Simulation summary

Within PBE, copper indium sulfide (CuInS2) (P3m1, trigonal) is found to have a mass density of 4.582 g/cm³, an average nearest-neighbour interatomic distance of 2.377 Å, a unit-cell edge length a of 3.948 Å, a lattice parameter c of 6.512 Å and a minimum Cu–neighbor distance d_min of 2.329 Å. In the lab, CuInS2 (chalcopyrite, I-42d) shows a density of 4.75 g/cm³.
Within MACE-MPA-0 (machine-learned potential), ZrGe2O6 (C222, orthorhombic) is found to have a mean atomic volume of 20 Å³ per atom.
Au2Na (Fd-3m, cubic) (+1.5% uniaxial strain along [110]) was studied in PET-OMAD-S (machine-learned potential), where its strain energy per atom equals 1.021 meV atom⁻¹ and its applied uniaxial stress (σ > 0 for tension) equals 1.112 GPa.
Within PBEsol, Hf3Nb2O10 (I4/mmm) (-2.4% biaxial strain in the (001) plane) is found to have an average of the two in-plane principal stresses (tension taken as positive) of -15.61 GPa.
Ga2Sn (P63/mmc, hexagonal) was studied in LDA (remark: doubtful), where its density of states within about 0.2 eV of the Fermi energy equals 0.361 states/eV per atom.
Within r2SCAN+rVV10, Cs2PbMgBr6 (Pmm2, orthorhombic) is found to have a calculated smallest valence-to-conduction band gap at the same k-point of 2.340 eV.
Mo2SSeTe2 (P3m1, trigonal) was studied in PBE+D3(BJ), where its unit-cell edge length a equals 3.342 Å, its lattice parameter c equals 13.01 Å, its mass density equals 7.364 g/cm³, its average nearest-neighbour interatomic distance equals 2.582 Å, its minimum first-shell coordination distance d_min of Se equals 2.550 Å and its largest Se–ligand distance in the first coordination shell equals 2.550 Å.
Within PBEsol, B1 silver(I) fluoride (+1% biaxial strain in the (110) plane) is found to have a mass density of 7.269 g/cm³, an average nearest-neighbour interatomic distance of 2.425 Å, a minimum first-shell coordination distance d_min of F of 2.425 Å, a largest F–ligand distance in the first coordination shell of 2.464 Å and a strain perpendicular to the (110) plane of -2.201 %. As measured, unstrained AgF (Fm-3m) has a density of 7.076 g/cm³ (293 K).